DFT results

compound; case; theory; remark; result
amorphous phase of In-Ga-Zn-O with 4:1:1 cation stoichiometry; O atom (bonded to 3 In at 2.07 to 2.23 Å), defect-free, quenched sample 6; HSE06 on r2SCAN geometries; "such values missed their lab check; a learned potential made the glass"; NQCC C_Q for ¹⁷O 4.33 MHz
amorphous HfO2 with 6.7 OH per nm²; "reaction O-Hf(C5H5)(NMe2)2* + H2O → O-Hf(C5H5)(NMe2)(OH)* + HNMe2 (co-reactant's ligand exchange; following O-H* + HfCp(NMe2)3 → O-Hf(C5H5)(NMe2)2* + HNMe2; the grafted Hf is bonded to one O and one OH of the surface), 1.19 nm² cell"; transition-state theory on ωB97M-V//r2SCAN+rVV10; "r2SCAN+rVV10 missed its lab check on barriers; a higher saddle may lie on the way; one patch of a glass that a learned potential made; the barrier may be largely the molecule's release from another site"; "lg(r/s⁻¹) per free surface site, gas → TS, 1 Torr, 200 °C 2.6; lg(r/s⁻¹) per free surface site, gas → TS, 1 Torr, 300 °C 2.6; lg(r/s⁻¹) per free surface site, gas → TS, 1 Torr, 400 °C 2.6; log10 of the surface reaction rate constant in s⁻¹, starting from the adsorbed state, at 100 °C 1.9; log10 of the surface reaction rate constant in s⁻¹, starting from the adsorbed state, at 200 °C 4.1; log10 of the surface reaction rate constant in s⁻¹, starting from the adsorbed state, at 300 °C 5.6"
amorphous GeSe network; reaction Ge-Ge + H2S → Ge-SH + H-Ge of one molecule with one Ge-Ge bond, at one 2.6 Å bond picked as typical, with the attacked Ge bonded to 3 Se and 1 Ge, and the leaving Ge to 2 Se and 1 Ge at angles of 94° and 103° to the bond; r2SCAN+rVV10; "not checked against measurements; a learned potential made the glass; other bonds change too"; initial-state energy (molecule next to the bond) referenced to the free gas and the bare glass 0.80 eV
α-cristobalite SiO2(101) with a surface NH2 density of 4.9 nm⁻²; reaction N-H* + WF6 → N-WF5* + HF (first ligand exchange), 1.63 nm² cell; r2SCAN+rVV10; the surface is metastable, as it has a lower form; final-state W–N bond length (new bond) 1.91 Å